MgGaAlS3Se (space group P1); WC; average electron effective mass 0.26 mₑ
GaAl3N2P2 (space group Cm), S-on-N substitution (S(N)) (next to 3 Al and 1 Ga), sublattice concentration 1/8; HSE (remark: doubtful: it includes the strain energy of another functional's geometry); substitution energy 0.1 eV
FrCsAu6Se4 (space group C2/m); HSE; calculated electronic band gap 2.8 eV
HgZn2STe2 (space group P3m1), neutral vacant Hg site (Va(Hg)), 24-atom cell, chemical potentials of the pure elements; r²SCAN (remark: doubtful); energy of formation 0.7 eV